Calculated properties

Formula & Symmetry & Theory & VB1–VB2 splitting [eV] \\
\hline
triclinic C₁₂H₈O₄N₂ & No. 2 & r2SCAN+rVV10 & 0.11 \\